DFT results

B2 YZn (Pm-3m) by DFT (PBEsol) (remark: without LO-TO splitting) => highest Γ-point phonon frequency 145 1/cm
rhombohedral Al2AsP (R3m, rhombohedral) by r2SCAN meta-GGA (remark: without LO-TO splitting) => highest Γ-point phonon frequency 449 1/cm
CdZn4Se5 (R3m), -2.25% biaxial strain in the (0001) plane by r2SCAN meta-GGA (remark: without LO-TO splitting) => highest Γ-point phonon frequency 247 1/cm
monoclinic arsenic sulfoiodide (P21/m, monoclinic) by PBEsol+D3 (remark: without LO-TO splitting) => highest Γ-point phonon frequency 309 1/cm
monoclinic Ba2SrPbPt2O6 (Cm, monoclinic), -0.8% biaxial strain in the (010) plane by DFT (PBEsol) (remark: without LO-TO splitting) => highest Γ-point phonon frequency 598 1/cm
rhombohedral Zn4S3Te (R3m, rhombohedral) by PET-OMAD-S (machine-learned potential) (remark: without LO-TO splitting) => highest Γ-point phonon frequency 336 1/cm
trigonal In3N2As (P3m1, trigonal) by DFT (PBEsol) (remark: without LO-TO splitting) => highest Γ-point phonon frequency 521 1/cm
monoclinic zirconium triselenide (P21/m, monoclinic), +3% biaxial strain in the (001) plane by rVV10 (remark: without LO-TO splitting) => highest Γ-point phonon frequency 276 1/cm [expt.: unstrained ZrSe3 (ZrSe3 type, P21/m): highest zone-centre phonon 302 cm⁻¹ (Ag mode, Se-Se pair stretch, Raman)]